Relaxed structures from a DFT study of Ge on Se's site in MgZn7Se8 (F-43m)

They can include metastable forms and reference structures, such as a clean host or a free molecule. Learned potentials proposed many of the starting structures, and made any amorphous part.

A periodic cell (GeMg8Se63Zn56, charge +3, atomic moments summing to 0.6 μB), relaxed in r2SCAN:
128
Lattice="-11.4043 0 11.4043 0 11.4043 11.4043 -11.4043 11.4043 0" pbc="T T T"
Zn -2.867 2.789 0.116
Mg -5.721 5.711 0.078
Zn -11.258 8.653 2.697
Zn -5.703 2.836 2.871
Zn -8.533 5.69 2.857
Zn -2.852 5.696 2.887
Zn -5.717 8.564 2.866
Zn -14.235 11.376 2.872
Zn -11.405 14.218 2.862
Se -4.276 4.26 4.283
Se -7.127 7.121 4.275
Se -9.95 9.991 4.261
Se -12.835 12.801 4.288
Mg -11.317 5.753 5.637
Zn -8.504 2.852 5.692
Zn -5.693 5.702 5.7
Mg -0.024 5.685 5.702
Zn -2.863 8.537 5.697
Zn -8.534 8.561 5.685
Mg -17.062 11.393 5.69
Zn -11.428 11.359 5.687
Mg -5.714 11.371 5.698
Zn -14.254 14.249 5.702
Zn -8.649 14.179 5.698
Se -7.113 4.264 7.131
Se -4.278 7.123 7.127
Se -12.864 9.878 7.109
Se -10.022 12.763 7.138
Se -9.923 7.157 7.159
Se -7.166 9.939 7.162
Se -15.645 12.849 7.156
Se -12.868 15.629 7.16
Zn -8.508 5.714 8.532
Zn -2.847 5.7 8.536
Zn -11.356 8.551 8.532
Zn -5.703 8.551 8.541
Zn -14.255 11.396 8.506
Zn -2.855 11.368 8.526
Zn -17.102 14.241 8.55
Zn -11.426 14.23 8.538
Zn -8.573 0.024 8.565
Zn -0.006 8.562 8.56
Zn -8.562 11.376 8.555
Zn -5.723 14.175 8.566
Zn -8.63 17.107 8.556
Zn -11.139 2.631 8.815
Zn -17.45 8.923 8.91
Zn -13.955 5.382 9.154
Se -7.157 7.163 9.944
Se -12.867 12.814 9.922
Se -15.64 15.632 9.924
Se -9.967 4.332 10.004
Se -9.953 9.927 9.956
Se -15.652 10.002 10.021
Se -4.278 9.984 9.961
Se -18.538 12.833 9.986
Se -7.141 12.793 9.992
Se -9.982 15.641 9.967
Se -12.826 18.53 9.964
Se -12.784 7.188 10.078
Zn -14.245 14.24 11.345
Mg -5.682 5.698 11.364
Zn -8.55 8.543 11.403
Zn -19.946 8.561 11.393
Zn -2.831 8.577 11.365
Zn -17.116 11.441 11.441
Mg -11.401 11.399 11.404
Zn -5.705 11.375 11.409
Zn -8.554 14.24 11.409
Zn -19.957 14.252 11.415
Zn -11.386 17.107 11.357
Zn -11.388 5.7 11.514
Zn -14.287 8.568 11.509
Se -18.524 9.979 12.821
Se -7.134 9.955 12.841
Se -21.349 12.863 12.85
Se -12.797 15.639 12.771
Se -9.922 18.504 12.775
Se -15.646 18.586 12.814
Se -12.857 21.373 12.828
Se -12.836 4.254 12.863
Se -15.654 7.153 12.904
Se -9.977 7.151 12.87
Se -12.866 9.97 12.886
Se -9.937 12.841 12.864
Se -4.294 12.767 12.875
Se -15.657 12.853 12.851
Se -7.168 15.614 12.877
Se -18.589 15.698 12.852
Zn -17.276 14.14 14.104
Zn -14.145 17.18 14.065
Zn -5.685 8.549 14.222
Zn -19.952 11.408 14.23
Zn -11.376 14.254 14.233
Zn -8.606 5.697 14.277
Zn -11.425 8.573 14.282
Zn -14.263 11.394 14.288
Zn -8.549 11.397 14.259
Se -12.668 18.561 15.439
Se -9.927 15.613 15.648
Se -12.863 7.16 15.652
Se -15.65 9.94 15.652
Se -9.98 9.984 15.695
Se -12.819 12.844 15.68
Se -7.148 12.827 15.657
Se -18.569 12.863 15.662
Se -21.366 15.625 15.656
Se -15.605 15.837 15.678
Se -18.559 18.555 15.682
Se -15.629 21.276 15.663
Zn -14.033 19.936 16.86
Zn -14.332 14.142 17.041
Zn -17.527 16.843 16.967
Zn -8.616 8.543 17.131
Zn -11.433 11.376 17.107
Ge -15.051 17.538 17.617
Se -13.211 15.986 18.398
Se -12.836 9.963 18.526
Se -9.986 12.838 18.504
Se -18.593 21.377 18.534
Se -15.662 12.848 18.56
Se -18.636 15.568 18.602
Se -21.378 18.557 18.567
Se -12.907 12.893 21.33
Se -18.561 18.515 21.341
Se -21.341 21.352 21.343
Se -15.724 15.556 21.457
Mg -11.407 11.419 22.784

A periodic cell (GeMg4Se31Zn28, charge +3, atomic moments summing to 0.5 μB), relaxed in r2SCAN:
64
Lattice="0 11.4043 0 -11.4043 0 0 0 0 11.4043" pbc="T T T"
Zn -5.725 0.02 0.035
Zn -2.866 2.808 0.05
Zn -8.584 2.878 0.002
Mg -5.696 5.735 0.018
Zn -0.015 5.727 0.037
Zn -2.864 8.586 0.04
Se -9.944 1.472 1.442
Se -1.427 4.25 1.407
Se -9.96 7.155 1.378
Se -4.241 7.182 1.449
Se -7.131 9.986 1.434
Se -1.472 10.008 1.432
Se -4.275 1.41 1.478
Se -7.189 4.297 1.454
Zn -5.955 2.654 2.636
Zn -2.748 5.794 2.732
Zn -11.296 8.693 2.723
Zn -8.563 0.025 2.834
Zn -0.004 2.823 2.833
Zn -8.616 5.734 2.836
Zn -5.691 8.566 2.82
Zn -2.867 11.359 2.904
Se -1.254 7.175 4.057
Se -9.935 4.211 4.211
Se -1.446 1.427 4.271
Se -7.165 1.45 4.285
Se -7.179 7.183 4.254
Se -4.218 9.846 4.285
Se -9.968 10.03 4.271
Se -4.12 4.555 4.476
Zn -6.212 5.389 5.446
Zn -2.608 8.519 5.505
Mg -11.291 5.757 5.625
Zn -2.85 2.749 5.729
Zn -8.632 2.808 5.701
Zn -8.609 8.586 5.712
Mg -5.652 11.38 5.683
Zn -0.057 11.37 5.687
Ge -3.491 6.108 6.42
Se -10.06 1.423 7.116
Se -1.541 4.411 7.081
Se -1.464 9.925 7.12
Se -7.209 10.014 7.127
Se -4.258 1.455 7.163
Se -7.221 4.196 7.195
Se -9.944 7.188 7.168
Zn -11.385 8.579 8.542
Zn -2.87 11.39 8.518
Zn -8.62 0.036 8.567
Zn -5.742 2.76 8.561
Zn -8.602 5.734 8.55
Zn -11.303 2.777 8.68
Zn -6.063 8.93 8.878
Zn -2.657 5.413 9.019
Se -1.506 1.481 9.905
Se -7.171 7.144 9.94
Se -9.961 9.952 9.945
Se -7.169 1.419 10.006
Se -4.339 4.143 10.02
Se -10.002 4.325 9.988
Se -1.429 7.179 9.999
Se -4.27 10.015 9.997
Mg -0.007 0.044 11.372
Zn -8.554 8.582 11.397

A periodic cell (GeMg8Se63Zn56, charge +3, atomic moments summing to 0.5 μB), relaxed in r2SCAN:
128
Lattice="-11.4043 0 11.4043 0 11.4043 11.4043 -11.4043 11.4043 0" pbc="T T T"
Zn -2.852 2.771 0.114
Mg -5.711 5.704 0.065
Zn -11.25 8.649 2.705
Zn -8.515 5.692 2.848
Zn -5.695 2.834 2.876
Zn -2.851 5.688 2.89
Zn -5.707 8.548 2.873
Zn -14.241 11.359 2.881
Zn -11.418 14.218 2.858
Se -4.276 4.259 4.288
Se -7.117 7.112 4.283
Se -9.944 9.986 4.276
Se -12.842 12.801 4.288
Zn -13.994 8.523 5.496
Mg -11.255 5.742 5.637
Zn -8.496 2.847 5.69
Zn -5.686 5.694 5.711
Mg -0.028 5.683 5.706
Zn -2.848 8.526 5.719
Zn -8.515 8.558 5.693
Mg -17.053 11.38 5.691
Zn -11.422 11.373 5.685
Mg -5.686 11.364 5.712
Zn -8.67 14.185 5.721
Zn -14.255 14.252 5.705
Se -7.114 4.264 7.132
Se -4.273 7.115 7.137
Se -12.844 9.906 7.123
Se -9.901 7.167 7.169
Se -7.15 9.936 7.173
Se -10.024 12.762 7.157
Se -15.648 12.854 7.157
Se -12.87 15.63 7.167
Zn -8.502 5.711 8.544
Zn -11.357 8.548 8.533
Zn -14.253 11.413 8.513
Zn -17.102 14.248 8.55
Zn -14.251 17.101 8.547
Zn -8.597 0.052 8.56
Zn -5.691 8.54 8.555
Zn -0.015 8.559 8.574
Zn -8.557 11.365 8.562
Zn -2.842 11.364 8.559
Zn -11.429 14.238 8.553
Zn -5.723 14.162 8.568
Zn -8.643 17.108 8.568
Zn -11.256 2.753 8.711
Zn -17.463 8.931 8.9
Zn -14.054 5.403 9.043
Se -12.868 12.823 9.939
Se -15.644 15.634 9.931
Se -9.966 4.329 9.997
Se -12.818 7.161 10.023
Se -7.148 7.159 9.956
Se -9.951 9.92 9.961
Se -15.654 10 10.009
Se -4.274 9.973 9.978
Se -18.54 12.84 9.984
Se -7.143 12.787 9.999
Se -9.987 15.641 9.985
Se -12.828 18.521 9.978
Mg -11.392 0.015 11.385
Zn -8.568 2.856 11.403
Mg -5.675 5.697 11.374
Zn -8.543 8.542 11.406
Zn -19.947 8.558 11.398
Zn -2.826 8.57 11.377
Zn -17.122 11.43 11.428
Mg -11.4 11.393 11.407
Zn -5.699 11.374 11.416
Zn -8.551 14.239 11.417
Zn -14.246 14.258 11.355
Zn -11.398 17.1 11.379
Zn -11.409 5.696 11.472
Zn -14.284 8.546 11.482
Se -10.001 7.151 12.842
Se -18.521 9.973 12.831
Se -7.131 9.956 12.846
Se -15.649 12.834 12.842
Se -12.812 15.643 12.803
Se -9.919 18.499 12.781
Se -15.637 18.573 12.828
Se -12.85 21.369 12.836
Se -12.838 4.256 12.857
Se -15.649 7.146 12.9
Se -12.871 9.957 12.873
Se -9.939 12.838 12.865
Se -4.289 12.761 12.884
Se -21.34 12.865 12.861
Se -7.153 15.61 12.874
Se -18.589 15.701 12.857
Zn -17.38 14.006 13.999
Zn -14.131 17.205 14.109
Zn -5.674 8.549 14.216
Zn -19.957 11.398 14.246
Zn -11.371 14.253 14.238
Zn -8.644 5.705 14.256
Zn -11.43 8.569 14.279
Zn -14.258 11.374 14.294
Zn -8.544 11.402 14.262
Se -12.635 18.56 15.469
Se -9.898 15.607 15.628
Se -12.864 7.155 15.655
Se -15.639 9.922 15.663
Se -9.99 9.989 15.686
Se -12.822 12.84 15.671
Se -7.136 12.822 15.66
Se -18.576 12.851 15.696
Se -21.374 15.622 15.656
Se -18.592 18.572 15.658
Se -15.614 21.241 15.687
Se -15.503 15.983 15.922
Zn -17.628 16.774 16.844
Zn -8.636 8.552 17.135
Zn -11.426 11.387 17.111
Zn -14.231 14.142 17.139
Ge -14.844 17.504 17.849
Se -12.829 9.968 18.536
Se -10.001 12.862 18.504
Se -12.919 15.808 18.503
Se -18.612 21.391 18.531
Se -15.644 12.842 18.577
Se -18.629 15.582 18.603
Se -21.387 18.556 18.574
Se -12.886 12.882 21.342
Se -18.56 18.515 21.341
Se -21.337 21.352 21.343
Se -15.725 15.528 21.46

A periodic cell (GeMg8Se63Zn56, charge +3, atomic moments summing to 0.5 μB), relaxed in r2SCAN:
128
Lattice="-11.4043 0 11.4043 0 11.4043 11.4043 -11.4043 11.4043 0" pbc="T T T"
Mg -11.411 11.388 0.03
Mg -5.712 5.69 0.074
Zn -8.661 8.563 0.095
Zn -5.719 2.858 2.887
Zn -8.562 5.701 2.883
Zn -2.856 5.73 2.899
Zn -11.438 8.568 2.908
Zn -5.708 8.559 2.893
Zn -14.242 11.392 2.882
Zn -11.391 14.252 2.859
Se -4.287 4.297 4.279
Se -7.131 7.131 4.285
Se -9.951 9.994 4.263
Se -12.833 12.87 4.265
Zn -11.261 11.567 5.604
Mg -5.693 0.031 5.717
Zn -8.554 2.864 5.708
Zn -2.841 2.906 5.693
Mg -11.379 5.72 5.714
Zn -5.706 5.721 5.718
Mg -0.009 5.695 5.705
Zn -8.527 8.579 5.693
Zn -2.87 8.563 5.729
Zn -14.056 8.822 5.71
Mg -5.717 11.39 5.7
Se -7.137 4.288 7.131
Se -4.284 7.134 7.141
Se -12.661 10.208 7.11
Se -15.656 12.92 7.141
Se -9.919 7.169 7.154
Se -7.163 9.949 7.176
Se -9.93 12.888 7.162
Se -12.867 15.665 7.176
Ge -15.043 8.035 8.128
Zn -11.284 8.678 8.434
Zn -14.156 11.61 8.484
Zn -5.692 2.905 8.551
Zn -8.512 5.739 8.554
Zn -2.856 5.725 8.562
Zn -5.698 8.563 8.56
Zn -0.029 8.566 8.576
Zn -8.538 11.406 8.564
Zn -2.852 11.375 8.573
Zn -5.726 14.169 8.551
Zn -11.396 14.304 8.56
Zn -8.636 17.107 8.558
Zn -13.953 5.159 8.9
Zn -17.532 8.717 8.852
Se -13.149 7.334 9.622
Se -15.618 9.99 9.836
Se -9.963 4.254 9.937
Se -18.545 12.84 9.931
Se -7.145 7.165 9.961
Se -9.933 9.952 9.974
Se -4.283 9.977 9.998
Se -7.145 12.822 10.015
Se -12.827 12.921 9.993
Se -15.645 15.664 9.954
Se -9.99 15.691 10.017
Se -12.839 18.539 9.996
Zn -8.511 8.562 11.4
Zn -2.851 8.564 11.41
Mg -11.386 11.423 11.414
Zn -5.706 11.392 11.421
Zn -19.944 14.239 11.407
Zn -14.249 14.314 11.415
Zn -8.566 14.265 11.432
Mg -17.099 17.109 11.416
Zn -11.431 17.124 11.427
Zn -14.324 8.614 11.513
Zn -17.261 11.537 11.506
Zn -2.869 14.142 11.474
Zn -11.113 5.388 11.694
Se -12.874 4.261 12.845
Se -9.981 7.155 12.832
Se -18.534 9.962 12.836
Se -15.655 12.81 12.805
Se -15.656 7.166 12.884
Se -12.848 9.949 12.856
Se -7.132 9.979 12.862
Se -4.304 12.79 12.897
Se -21.346 12.871 12.858
Se -9.951 12.87 12.886
Se -18.567 15.642 12.858
Se -7.18 15.64 12.9
Se -12.841 15.705 12.875
Se -10.034 18.522 12.905
Se -15.647 18.574 12.874
Se -12.873 21.34 12.896
Zn -8.567 5.693 14.238
Zn -5.673 8.569 14.243
Zn -17.113 14.218 14.216
Zn -11.436 8.553 14.291
Zn -19.95 11.427 14.252
Zn -14.255 11.386 14.271
Zn -8.558 11.42 14.269
Zn -11.406 14.267 14.265
Zn -14.255 17.159 14.264
Se -18.557 12.872 15.648
Se -21.343 15.655 15.648
Se -12.872 7.171 15.673
Se -15.646 9.946 15.653
Se -9.985 9.971 15.675
Se -12.835 12.818 15.67
Se -7.171 12.861 15.674
Se -15.658 15.645 15.657
Se -9.958 15.646 15.668
Se -18.554 18.56 15.665
Se -15.651 21.344 15.706
Se -12.911 18.59 15.755
Zn -17.449 16.759 16.762
Zn -8.619 8.533 17.118
Zn -11.426 11.385 17.098
Zn -14.293 14.169 17.102
Zn -19.949 14.264 17.104
Se -12.835 9.978 18.54
Se -9.979 12.805 18.512
Se -12.827 15.567 18.515
Se -18.589 21.348 18.541
Se -15.657 12.827 18.581
Se -18.533 15.686 18.588
Se -21.382 18.57 18.58
Zn -8.6 11.401 19.959
Zn -11.387 14.164 19.962
Se -12.87 12.842 21.37
Se -15.718 15.548 21.442
Se -21.358 21.346 21.366
Se -18.68 18.493 21.476

A periodic cell (GeMg4Se31Zn28, charge +4), relaxed in HSE06 with forces of up to 0.10 eV/Å left:
64
Lattice="0 11.4043 0 -11.4043 0 0 0 0 11.4043" pbc="T T T"
Zn -8.565 2.84 0.024
Mg -5.695 5.705 0.149
Zn -2.823 8.581 0.065
Zn -2.647 2.699 0.179
Zn -8.713 8.765 0.187
Se -4.272 1.446 1.414
Se -9.951 1.453 1.443
Se -1.398 4.334 1.424
Se -9.959 7.129 1.413
Se -7.067 10.006 1.424
Se -1.409 9.993 1.429
Se -7.17 4.234 1.462
Se -4.22 7.184 1.451
Zn -8.543 0.019 2.826
Zn -2.809 0.036 2.814
Zn -11.385 2.861 2.826
Zn -5.686 2.859 2.816
Zn -8.543 5.719 2.816
Zn -2.843 5.745 2.824
Zn -11.367 8.593 2.816
Zn -5.659 8.559 2.824
Se -7.109 1.453 4.212
Se -9.949 4.296 4.212
Se -4.208 4.256 4.231
Se -7.146 7.195 4.234
Se -1.404 7.155 4.198
Se -4.249 10 4.196
Se -1.398 1.445 4.251
Se -9.957 10.006 4.252
Zn -6.028 5.373 5.228
Zn -2.483 8.922 5.344
Zn -8.739 2.665 5.47
Zn -11.372 0.031 5.669
Mg -5.664 0.028 5.677
Zn -2.828 2.805 5.676
Mg -11.376 5.739 5.677
Zn -8.599 8.574 5.678
Se -9.965 1.439 7.127
Se -4.217 1.451 7.124
Se -1.407 4.233 7.08
Se -9.952 7.184 7.125
Se -7.17 9.995 7.079
Se -1.379 10.025 7.141
Se -7.083 4.318 7.179
Ge -5.417 5.978 8.21
Zn -8.539 0.037 8.522
Zn -2.841 0.032 8.521
Zn -5.711 2.658 8.534
Zn -11.367 2.864 8.523
Zn -8.743 5.691 8.533
Zn -11.372 8.562 8.519
Zn -2.368 5.386 8.881
Zn -6.015 9.036 8.88
Se -7.06 7.06 9.845
Se -1.446 1.491 9.896
Se -4.338 4.334 9.852
Se -9.914 9.957 9.895
Se -7.144 1.421 9.994
Se -9.983 4.26 9.994
Se -1.38 7.202 10.004
Se -4.201 10.024 10.005
Mg -11.378 0.027 11.349
Zn -5.676 0.039 11.401
Zn -11.366 5.727 11.4

A periodic cell (GeMg4Se31Zn28, charge +3, net moment 1 μB), relaxed in HSE06:
64
Lattice="0 11.4043 0 -11.4043 0 0 0 0 11.4043" pbc="T T T"
Mg -0.015 0.015 0.006
Zn -2.86 2.78 0.046
Zn -11.342 5.562 0.041
Zn -8.631 8.53 0.042
Mg -5.737 5.706 0.052
Zn -2.806 8.484 0.073
Zn -6.027 0.269 0.282
Se -9.953 1.459 1.44
Se -1.467 4.272 1.412
Se -10.062 7.118 1.407
Se -4.254 7.156 1.447
Se -7.14 9.915 1.447
Se -1.492 9.959 1.439
Se -4.279 1.379 1.466
Se -7.194 4.232 1.451
Zn -8.573 0.005 2.834
Zn -5.729 2.843 2.835
Zn -0.002 2.857 2.821
Zn -8.621 5.685 2.804
Zn -2.866 5.72 2.834
Zn -0.055 8.559 2.836
Zn -5.653 8.543 2.872
Zn -2.871 11.344 2.905
Se -1.446 1.445 4.224
Se -7.173 1.454 4.223
Se -9.963 4.24 4.231
Se -4.263 4.263 4.24
Se -7.17 7.146 4.217
Se -1.472 7.144 4.248
Se -9.987 9.968 4.206
Se -4.242 9.896 4.329
Zn -6.047 5.378 5.358
Zn -11.295 0.117 5.558
Zn -8.625 8.535 5.646
Zn -2.584 8.74 5.645
Mg -5.708 0.029 5.676
Zn -2.868 2.814 5.674
Zn -8.562 2.85 5.67
Mg 0.001 5.696 5.677
Se -9.983 1.48 7.099
Se -4.256 1.456 7.133
Se -1.478 4.231 7.117
Se -9.951 7.148 7.119
Se -7.263 10.007 7.07
Se -1.223 10.129 7.083
Se -7.139 4.258 7.152
Ge -3.323 7.766 8.083
Zn -2.759 0.078 8.421
Zn -8.643 0.038 8.521
Zn -5.699 2.808 8.529
Zn -0.039 2.817 8.531
Zn -8.623 5.681 8.508
Zn -11.258 8.643 8.484
Zn -2.743 5.293 8.808
Zn -6.276 8.857 8.851
Se -4.076 9.613 9.565
Se -1.411 7.184 9.844
Se -7.164 1.425 9.933
Se -1.486 1.446 9.949
Se -10.003 4.243 9.927
Se -7.267 7.079 10
Se -9.929 9.976 9.978
Se -4.348 4.14 10.061
Zn -8.589 2.855 11.391

A periodic cell (GeMg4Se31Zn28, charge +2), relaxed in HSE06 with forces of up to 0.15 eV/Å left:
64
Lattice="0 11.4043 0 -11.4043 0 0 0 0 11.4043" pbc="T T T"
Mg -0.001 0.009 0.001
Zn -2.804 2.772 0.054
Mg -5.718 5.692 0.057
Zn -8.639 8.532 0.056
Zn -6.002 0.271 0.288
Se -9.948 1.454 1.449
Se -1.424 4.279 1.413
Se -10.047 7.11 1.429
Se -4.234 7.159 1.427
Se -7.129 9.921 1.444
Se -1.491 9.954 1.405
Se -4.257 1.391 1.473
Se -7.191 4.241 1.47
Zn -8.558 0.008 2.842
Zn -11.384 2.877 2.838
Zn -5.71 2.852 2.844
Zn -8.607 5.702 2.835
Zn -2.819 5.743 2.827
Zn -0.063 8.563 2.834
Zn -5.613 8.559 2.861
Zn -2.833 11.354 2.893
Se -7.163 1.466 4.235
Se -1.422 1.459 4.234
Se -4.229 4.272 4.233
Se -7.129 7.163 4.231
Se -9.978 9.972 4.202
Se -9.965 4.27 4.269
Se -1.482 7.188 4.264
Se -4.228 9.944 4.292
Zn -6.014 5.379 5.365
Zn -11.283 0.115 5.585
Zn -8.634 8.529 5.65
Mg -5.699 0.02 5.669
Zn -2.836 2.829 5.705
Zn -8.549 2.872 5.686
Mg -0.064 5.699 5.703
Zn -2.722 8.698 5.75
Se -4.243 1.434 7.13
Se -9.981 1.515 7.114
Se -9.966 7.142 7.118
Se -7.264 10.009 7.071
Se -1.183 10.11 7.056
Se -7.106 4.263 7.171
Se -1.551 4.285 7.187
Ge -3.541 7.654 7.817
Zn -2.734 0.011 8.388
Zn -8.656 0.043 8.527
Zn -0.078 2.853 8.539
Zn -8.632 5.676 8.51
Zn -11.314 8.612 8.518
Zn -5.669 2.788 8.552
Zn -3.006 5.477 8.764
Zn -6.28 8.842 8.861
Se -4.03 9.494 9.447
Se -7.16 1.415 9.942
Se -1.482 1.408 9.938
Se -9.991 4.236 9.942
Se -1.357 7.121 9.88
Se -7.272 7.066 10.022
Se -9.927 9.968 9.975
Se -4.344 4.086 10.12
Zn -8.582 2.858 11.401
Zn -11.383 5.639 11.375
Zn -2.762 8.437 11.398

A periodic cell (GeMg4Se31Zn28, charge +1, net moment 1 μB), relaxed in HSE06:
64
Lattice="0 11.4043 0 -11.4043 0 0 0 0 11.4043" pbc="T T T"
Zn -2.833 2.811 0.031
Zn -8.552 2.851 0.011
Mg -5.711 5.693 0.023
Zn -8.593 8.571 0.031
Zn -2.836 8.568 0.009
Se -4.277 1.403 1.413
Se -1.424 4.273 1.421
Se -10.001 7.126 1.413
Se -4.238 7.165 1.433
Se -7.13 9.979 1.421
Se -1.437 9.966 1.436
Se -9.938 1.465 1.466
Se -7.162 4.241 1.48
Zn -2.826 0.015 2.83
Zn -5.699 2.815 2.831
Zn -8.589 5.704 2.83
Zn -2.826 5.74 2.814
Zn -11.388 8.578 2.83
Zn -5.663 8.577 2.814
Zn -8.538 0.015 2.856
Zn -11.389 2.865 2.856
Se -1.424 7.174 4.196
Se -4.229 9.979 4.197
Se -1.417 1.443 4.264
Se -7.146 1.462 4.265
Se -9.941 4.256 4.265
Se -4.233 4.271 4.253
Se -7.132 7.171 4.253
Se -9.96 9.986 4.264
Zn -6.052 5.352 5.36
Zn -2.8 8.601 5.607
Zn -11.377 0.027 5.672
Zn -8.576 2.827 5.712
Zn -2.84 2.817 5.724
Mg -0.026 5.713 5.695
Zn -8.586 8.563 5.724
Mg -5.691 11.377 5.695
Se -9.976 1.427 7.137
Se -1.384 10.019 7.101
Se -4.247 1.438 7.151
Se -7.143 4.261 7.174
Se -1.484 4.256 7.164
Se -9.965 7.156 7.151
Se -7.147 9.918 7.165
Ge -3.963 7.442 7.375
Zn -2.825 0.002 8.531
Zn -11.401 8.579 8.53
Zn -5.691 2.794 8.562
Zn -0.009 2.845 8.553
Zn -8.61 5.712 8.563
Zn -8.558 11.394 8.553
Zn -2.868 5.566 8.694
Zn -5.837 8.532 8.694
Se -1.457 1.453 9.941
Se -9.95 9.947 9.941
Se -7.142 1.415 9.975
Se -4.289 4.169 10.014
Se -9.989 4.261 9.975
Se -7.236 7.114 10.016
Se -1.438 7.146 9.952
Se -4.258 9.966 9.952
Mg -11.383 0.021 11.395
Zn -0.008 5.684 11.395
Zn -5.72 11.396 11.395

A periodic cell (GeMg4Se31Zn28, net moment 2 μB), relaxed in HSE06:
64
Lattice="0 11.4043 0 -11.4043 0 0 0 0 11.4043" pbc="T T T"
Zn -8.554 2.849 0.005
Zn -2.842 2.829 0.019
Mg -5.703 5.7 0.015
Zn -8.574 8.56 0.019
Zn -2.847 8.553 0.002
Se -4.285 1.427 1.42
Se -1.427 4.277 1.425
Se -9.976 7.117 1.421
Se -7.127 9.975 1.425
Se -1.441 9.961 1.431
Se -9.944 1.459 1.458
Se -7.16 4.244 1.464
Se -4.243 7.16 1.454
Zn -2.834 0.017 2.822
Zn -11.386 8.567 2.825
Zn -8.543 0.003 2.852
Zn -11.399 2.86 2.851
Zn -5.703 2.852 2.858
Zn -8.55 5.7 2.86
Zn -2.84 5.717 2.857
Zn -5.687 8.562 2.857
Se -1.42 7.18 4.2
Se -4.227 9.989 4.196
Se -1.417 1.436 4.266
Se -7.151 1.455 4.252
Se -9.95 4.254 4.252
Se -4.271 4.291 4.288
Se -7.109 7.13 4.29
Se -9.965 9.985 4.266
Zn -11.387 0.015 5.691
Zn -8.568 2.836 5.695
Zn -2.852 2.84 5.697
Zn -5.762 5.636 5.744
Mg -0.018 5.721 5.689
Zn -8.562 8.548 5.698
Zn -2.833 8.58 5.667
Mg -5.684 11.388 5.689
Se -9.974 1.429 7.132
Ge -4.202 7.199 7.06
Se -1.389 10.015 7.108
Se -4.247 1.448 7.153
Se -7.168 4.235 7.16
Se -1.475 4.259 7.152
Se -9.955 7.156 7.154
Se -7.144 9.929 7.15
Zn -0.016 8.56 8.536
Zn -2.841 11.391 8.536
Zn -5.713 2.816 8.559
Zn -0.013 2.85 8.55
Zn -2.905 5.631 8.614
Zn -8.585 5.692 8.558
Zn -5.768 8.51 8.617
Zn -8.555 11.389 8.551
Se -1.46 1.454 9.941
Se -9.951 9.942 9.941
Se -7.139 1.408 9.984
Se -4.281 4.193 9.992
Se -9.994 4.266 9.983
Se -7.206 7.125 9.988
Se -1.447 7.126 9.957
Se -4.272 9.96 9.96
Mg -11.39 0.013 11.389
Zn -0.015 5.699 11.399
Zn -5.705 11.389 11.401

A periodic cell (GeMg4Se31Zn28, charge -2), relaxed in HSE06:
64
Lattice="0 11.4043 0 -11.4043 0 0 0 0 11.4043" pbc="T T T"
Mg -11.398 0.006 0.011
Zn -5.704 0.002 0.003
Zn -2.86 2.832 0.009
Zn -11.402 5.7 0.003
Zn -8.571 8.543 0.008
Se -4.282 1.422 1.426
Se -7.14 4.263 1.431
Se -1.419 4.262 1.425
Se -9.981 7.121 1.426
Se -4.251 7.153 1.447
Se -7.141 9.985 1.424
Se -1.447 9.956 1.45
Se -9.942 1.461 1.454
Zn -5.703 2.847 2.842
Zn -8.556 5.699 2.842
Zn -0.01 8.535 2.845
Zn -2.868 11.393 2.844
Zn -0.006 2.847 2.861
Zn -2.854 5.692 2.865
Zn -5.712 8.55 2.865
Zn -8.557 11.398 2.86
Se -7.156 1.448 4.246
Se -9.956 4.247 4.246
Se -4.276 4.24 4.243
Se -7.163 7.127 4.243
Se -1.442 7.161 4.218
Se -4.242 9.962 4.218
Se -1.422 1.413 4.265
Se -9.991 9.982 4.265
Zn -8.558 2.845 5.715
Zn -2.849 2.858 5.7
Mg -0.027 5.707 5.702
Zn -8.545 8.554 5.699
Mg -5.696 11.377 5.702
Zn -0.006 11.398 5.721
Zn -5.624 5.78 5.764
Zn -2.945 8.46 5.783
Se -9.977 1.425 7.128
Se -7.154 4.25 7.114
Se -1.407 9.997 7.127
Se -4.249 1.449 7.156
Se -1.423 4.207 7.159
Ge -4.29 7.113 7.153
Se -9.954 7.154 7.156
Se -7.195 9.979 7.158
Zn -5.701 2.876 8.55
Zn -8.528 5.703 8.549
Zn -2.911 5.756 8.471
Zn -5.644 8.491 8.473
Zn -8.564 0.003 8.552
Zn -11.398 2.838 8.553
Zn -0.023 8.553 8.562
Zn -2.85 11.38 8.562
Se -7.133 1.431 9.977
Se -1.443 1.447 9.959
Se -4.221 4.209 9.968
Se -9.972 4.271 9.977
Se -1.396 7.12 10.008
Se -7.194 7.183 9.969
Se -9.957 9.961 9.959
Se -4.283 10.007 10.009
Mg -5.684 5.72 11.345
Zn -8.543 2.86 11.401
Zn -2.851 8.552 11.384
